Compound; Symmetry; System; Method; Remark; Result; experiment
H interstitial in amorphous InGaZnO₄; -; -; HISS; "a learned potential made the glass; not checked against measurements; some of its traps are shallow in r2SCAN, and may ionise in a larger cell"; standard deviation over sites of the energy as a hydroxyl beside two trapped electrons less that as a hydride (charge -1) 0.52 eV; -
beta-Si3N4; P63/m; vacancy of Si, charge -2, on the N site with 3 Si at 1.73 Å, atom: N with 2 Si at 1.62 to 1.63 Å, 1.9 Å from the defect; r2SCAN ΔSCF; such values missed their lab check; "core-level N 1s binding-energy shift (relative to the same site in the perfect crystal) -3.57 eV; core-level N 1s binding-energy shift (relative to the mean over N's sites in the perfect crystal) -3.47 eV; initial-state part of the N 1s shift (relative to the same site in the perfect crystal) -3.39 eV; final-state (screening) part of the N 1s shift (relative to the same site in the perfect crystal) -0.18 eV"; -
the gas-phase reaction GeCl2(CO) → GeCl2 + CO; -; -; r2SCAN-D4//PBE0-D3(BJ); "not checked against measurements; a ligand is only loosely held"; bond dissociation enthalpy at 298 K 12.6 kJ/mol; -
gas-phase silylation Ni(acac)2 + Si2H6 → Ni(SiH3)(acac) + SiH3OC(CH3)(CHC(CH3)(O)); -; acac: acetylacetonate; PW6B95-D3(BJ)//ωB97X-D3(BJ); "not checked against measurements; a ground state's spin is unsure"; reaction enthalpy at 298 K 105.1 kJ/mol; -
gaseous MgH2; -; name: magnesium dihydride; ωB97M-V//ωB97X-D3(BJ); not checked against measurements; "vertical ionization energy 9.84 eV; adiabatic ionization energy (the cation is in loosely held pieces) 7.46 eV"; -
gaseous Zr(MeCp)2(OMe)⁺; -; singlet, cation of: methoxobis(methylcyclopentadienyl)zirconium; ωB97X-D3(BJ); -; zero-point energy 7.308 eV; -
α-quartz SiO2; P3221; Al on Si's site, charge +1, spin 1, about C2 symmetry, nucleus: Si with 4 O at 1.59 to 1.69 Å, 1.69 Å from the atom with the most spin, mean of 2 alike; HSE06; "HSE06, which gave the structure, may spread the hole too far; the isotropic part lacks core polarization"; "isotropic ²⁹Si hyperfine coupling a 14.2 MHz; axial ²⁹Si hyperfine coupling b (A∥ = a + 2b) 0.36 MHz"; -
elemental silicon; -; substitutional Au; r2SCAN with HSE06 band edges; "spin-orbit coupling matters here, and is left out; less sure for a partly filled d or f shell"; "transition level above valence band (+1/0) 0.41 eV; transition level below conduction band (+1/0) 0.73 eV; transition level above valence band (0/-1) 0.82 eV; transition level below conduction band (0/-1) 0.32 eV"; Si (Fd-3m): defect level above the valence band 0.35 eV (for Au, deep donor), defect level below the conduction band 0.83 eV (for Au, donor), defect level above the valence band 0.62 eV (for Au, acceptor), defect level below the conduction band 0.55 eV (for Au, acceptor level)